crystal; symmetry; theory; remark; net magnetic moment μ [μB/atom]
monoclinic AlRuO3; P2/c, #13; r2SCAN; the magnetic order is undecided; 0.0
monoclinic CrGeO3(OH); P21, #4; r2SCAN; -; 0.0
trigonal AgSbTeO6; P-31c, #163; r2SCANh; -; 0.0
FeRh2Al3; P-3m1; r2SCAN; -; 0.0
rhombohedral CaSn2; R-3m, #166; PBEsol; -; 0.0
tetragonal RaTi2Sb2; I4/mmm, #139; r2SCAN; -; 0.0
tetragonal KFe4O8; I4/m, #87; r2SCAN; -; 0.1
monoclinic SrRh2Se4; P2/c, #13; r2SCAN; -; 0.0
tetragonal LaPrAl2O6; I-42m, #121; r2SCAN; 4f moments left out; 0.0
ScMnB4; Pbam; r2SCAN; -; 0.0
hexagonal NaZnBi; P63mc, #186; r2SCAN+rVV10; -; 0.0
orthorhombic HfO2 (hafnium oxide); Pbcn, #60; r2SCAN+rVV10; -; 0.0